## C (space group Fd-3m), vanadium (V, which isn't a vacancy) on C's site, charge -1, spin 1, about Td symmetry, nucleus: C with 4 C at 1.54 to 1.56 Å, 2.95 Å from the atom with the most spin, mean of 12 alike
HSE06 results
smallest-magnitude principal value of the ¹³C hyperfine tensor: -0.69 MHz
A(¹³C) principal value (second largest in magnitude): -0.82 MHz
¹³C hyperfine principal value A_zz (largest in magnitude): 1.47 MHz
part of the ¹³C hyperfine constant a_iso due to core-electron spin polarization: 0.15 MHz

## β-carborundum, zinc substitutional on silicon, 3C polytype, charge 0, spin 1, about C3v symmetry, nucleus: C with 3 Si at 1.84 Å and 1 Zn at 1.96 Å, 3.36 Å from the atom with the most spin
HSE06 results
smallest-magnitude principal value of the ¹³C hyperfine tensor: -2.43 MHz
A(¹³C) principal value (second largest in magnitude): -2.43 MHz
¹³C hyperfine principal value A_zz (largest in magnitude): -5.81 MHz
part of the ¹³C hyperfine constant a_iso due to core-electron spin polarization: -1.99 MHz